Computed values

## Cd₃MgGe₈ (R-3m)
mBEEF results
remark: doubtful: it includes the strain energy of another functional's geometry
energy relative to the composition-weighted average of MgGe₂ and CdGe₂ in their R-3m forms: 10.80 meV per atom